Simulation summary

Task: estimate the PET-MAD-S 1.6 (machine-learned potential) result for Pt$_3$Te$_2$ (R32, no. 155).
Answer: G$_{VRH}$ 31.38 GPa, polycrystalline Young's modulus (Hill) 86.39 GPa, single-crystal elastic constant C11 183.6 GPa, single-crystal elastic constant C12 104.4 GPa, single-crystal elastic constant C13 74.09 GPa and single-crystal elastic constant C33 179.3 GPa